o-HfO$_{2}$ (space group Pca2$_{1}$, No. 29), complex of a substitutional Si impurity at the Hf site and an O-site vacancy (Si$_{Hf}$–V$_{O}$), charge -1, spin 1/2, on the O site with 3 Hf at a mean 2.10 Å, about C1 symmetry, nucleus: O with 3 Hf at 2.08 to 2.12 Å, 2.73 Å from the atom with the most spin
functional: PBEsol on HSE06 geometries
remark: the electron may be partly the host's own
isotropic part of the ¹⁷O hyperfine tensor: -26.2 MHz
¹⁷O dipolar hyperfine coupling T (A∥ = a$_{iso}$ + 2T): -3.47 MHz
¹⁷O C$_{Q}$: -1.28 MHz
atomic spin population (Voronoi partitioning): 0.035 electrons

α-Al2O3 (space group R-3c), N on O's site next to interstitial Cu, charge +3, spin 3/2, about C1 symmetry, nucleus: O with 4 Al at 1.90 to 2.12 Å and 1 Cu at 1.91 Å, 2.73 Å from the atom with the most spin
functional: HSE06
isotropic part of the ¹⁷O hyperfine tensor: -14.2 MHz
¹⁷O dipolar hyperfine coupling T (A∥ = a$_{iso}$ + 2T): -10.7 MHz
¹⁷O C$_{Q}$: -3.54 MHz
η$_{EFG}$: 0.68
atomic spin population (Voronoi partitioning): 0.170 electrons
site-projected net spin of s character (PAW sphere): 0.006 electrons

beta-Ga$_{2}$O$_{3}$ (space group C2/m, No. 12), complex of a substitutional Fe impurity at the Ga site and a substitutional Zr impurity at the Ga site (Fe$_{Ga}$–Zr$_{Ga}$), charge +1, spin 5/2, on the Ga site with 6 O at a mean 2.00 Å and the Ga site with 6 O at a mean 2.00 Å, about C1 symmetry, nucleus: O with 3 Ga at 1.87 to 2.09 Å and 1 Fe at 2.05 Å, 2.05 Å from the atom with the most spin
functional: r²SCAN on HSE06 geometries
remark: in a test radical the isotropic part was over 25% off the all-electron value
isotropic part of the ¹⁷O hyperfine tensor: -12.3 MHz
¹⁷O dipolar hyperfine coupling T (A∥ = a$_{iso}$ + 2T): -3.05 MHz

HfSiO$_{4}$ (space group I4$_{1}$/amd, No. 141), complex of a substitutional La impurity at the Hf site and a substitutional La impurity at the Hf site (La$_{Hf}$–La$_{Hf}$), charge 0, spin 1, about C1 symmetry, nucleus: O with 1 Si at 1.60 Å, 1 Hf at 2.11 Å and 1 La at 2.52 Å, 7.0 Å from the atom with the most spin
functional: HSE06
remark: the defect's images may have set the spin's place
isotropic part of the ¹⁷O hyperfine tensor: -6.38 MHz
¹⁷O dipolar hyperfine coupling T (A∥ = a$_{iso}$ + 2T): -14.9 MHz
¹⁷O C$_{Q}$: 3.94 MHz
η$_{EFG}$: 0.73
atomic spin population (Voronoi partitioning): 0.174 electrons
site-projected net spin of s character (PAW sphere): 0.003 electrons

monoclinic ZrO$_{2}$ (space group P2$_{1}$/c, No. 14), complex of a substitutional Ga impurity at the Zr site and a substitutional N impurity at the O site (Ga$_{Zr}$–N$_{O}$), charge -1, spin 1/2, on the O site with 3 Zr at a mean 2.09 Å, about C1 symmetry, nucleus: O with 4 Zr at 2.13 to 2.30 Å, 3.06 Å from the atom with the most spin
functional: r²SCAN on HSE06 geometries
remark: this charge is never the stable one; in a test radical the isotropic part was over 25% off the all-electron value
isotropic part of the ¹⁷O hyperfine tensor: -4.93 MHz
¹⁷O dipolar hyperfine coupling T (A∥ = a$_{iso}$ + 2T): -2.24 MHz

MgO (space group Fm-3m, No. 225), complex of a substitutional Sc impurity at the Mg site and a substitutional Sc impurity at the Mg site (Sc$_{Mg}$–Sc$_{Mg}$), charge +1, spin 1/2, about D2h symmetry, nucleus: O with 4 Mg at 2.06 to 2.16 Å and 2 Sc at 2.15 to 2.16 Å, 2.15 Å from the atom with the most spin, mean of 2 alike
functional: HSE06
isotropic part of the ¹⁷O hyperfine tensor: 3.92 MHz
¹⁷O dipolar hyperfine coupling T (A∥ = a$_{iso}$ + 2T): -4.28 MHz
atomic spin population (Voronoi partitioning): 0.047 electrons
site-projected net spin of s character (PAW sphere): -0.001 electrons
PAW-sphere p spin population of the atom: 0.001 electrons

ZrSiO$_{4}$ (space group I4$_{1}$/amd, No. 141), complex of a substitutional F impurity at the O site and a substitutional P impurity at the Si site (F$_{O}$–P$_{Si}$), charge -1, spin 1/2, about C1 symmetry, nucleus: O with 1 Si at 1.62 Å and 2 Zr at 2.21 to 2.24 Å, 5.65 Å from the atom with the most spin
functional: DD-PBE0 on HSE06 geometries
remark: this charge is never the stable one
isotropic part of the ¹⁷O hyperfine tensor: -7.50 MHz
¹⁷O dipolar hyperfine coupling T (A∥ = a$_{iso}$ + 2T): -0.55 MHz
atomic spin population (Voronoi partitioning): 0.009 electrons

ordered Hf$_{0.5}$Zr$_{0.5}$O$_{2}$ (space group Pc, No. 7), complex of a substitutional Al impurity at the Hf site and a substitutional La impurity at the Zr site (Al$_{Hf}$–La$_{Zr}$), polar orthorhombic phase, Hf and Zr in alternate (001) planes, charge -1, spin 1/2, about C1 symmetry, nucleus: O with 2 Zr at 2.04 to 2.17 Å and 1 Hf at 2.13 Å, 4.57 Å from the atom with the most spin
functional: DD-PBE0 on HSE06 geometries
remark: this charge is never the stable one
isotropic part of the ¹⁷O hyperfine tensor: -5.96 MHz
¹⁷O dipolar hyperfine coupling T (A∥ = a$_{iso}$ + 2T): -5.74 MHz
¹⁷O C$_{Q}$: 1.33 MHz
atomic spin population (Voronoi partitioning): 0.033 electrons